HSE06-D3(BJ)//r²SCAN+rVV10 gives the reaction OH* + triazole → C2H2N3* + H2O (triazole = 1,2,4-triazole) on amorphous HfO2 with 6.7 OH per 100 Å² of surface (1.19 nm² cell) (remark: r2SCAN+rVV10 missed its lab check on barriers; a lower path may exist; one patch of a glass that a learned potential made) an activation energy Ea referenced to the adsorbed state of 0.71 eV and a transition-state energy referenced to the reactants at infinite separation of -0.80 eV. r²SCAN+rVV10 gives the reaction SiHCl3(g) → SiHCl2* + Cl* (dissociative adsorption) at neighbouring atoms of two dimers in one row (bare Si and bare Si) on 2×1-reconstructed Si(001), otherwise H-terminated (2.36 nm² cell) (remark: this method missed its lab check on barriers) an Ea (relative to the adsorbed state) of 0.38 eV, an apparent barrier referenced to separated reactants of -0.01 eV, an activation energy of the reverse reaction of 2.54 eV and an overall barrier height, largest energy difference between any state and a later, higher one of 0.38 eV. rev-vdW-DF2//r²SCAN+rVV10 gives the reaction OH* + aniline → NHPh* + H2O on amorphous SiO2 with 4.1 OH per 100 Å² of surface (1.45 nm² cell) (remark: r2SCAN+rVV10 missed its lab check on barriers; one patch of a glass that a learned potential made; the slab has a lower form) an activation energy Ea referenced to the adsorbed state of 1.72 eV and a transition-state energy referenced to the reactants at infinite separation of 0.69 eV. HSE06-D3(BJ)//r²SCAN+rVV10 predicts that the reaction Ru(tmm)(CO)3 → RuC7H6O3* (in which the surface's Si-N bond parts; Ru(tmm)(CO)3 = tricarbonyl(trimethylenemethane)ruthenium) on amorphous Si3N4 slab terminated by F (4.3 per nm²) and NH (4.3 per nm²) (1.16 nm² cell) (remark: r2SCAN+rVV10 missed its lab check on barriers; its edge-sharing tetrahedra may be unusually reactive; one patch of a glass that a learned potential made; the slab has a lower form) has an activation energy Ea referenced to the adsorbed state of 2.05 eV and a transition-state energy referenced to the reactants at infinite separation of 1.28 eV. rev-vdW-DF2//r²SCAN+rVV10 predicts that the reaction [C6H6N]* + Ru(PhEt)(Et-chd) → [C6H6N]Ru(PhEt)* + Et-chd (Ru(PhEt)(Et-chd) = (1-ethyl-1,4-cyclohexadiene)(ethylbenzene)ruthenium) at a full inhibitor layer of aniline (bound by aniline → C6H6N* + ½ H2; 4.5 per nm²), less one molecule per cell, on bare TiN(100) (1.78 nm² cell) (remark: not checked against measurements; from a constrained structure, not a true saddle; its electronic state is in doubt) has an activation energy Ea referenced to the adsorbed state of 2.62 eV. HSE06-D3(BJ)//r²SCAN+rVV10 predicts that the reaction SiHCl(g) + H* → SiH2Cl* (insertion in a surface bond) at a surface Si atom at a step's edge on H-covered 4H-SiC(000-1) with bilayer steps (2.62 nm² cell) (remark: not checked against measurements) has an Ea (relative to the adsorbed state) of 0.45 eV, an apparent barrier referenced to separated reactants of -0.63 eV and an activation energy of the reverse reaction of 1.69 eV.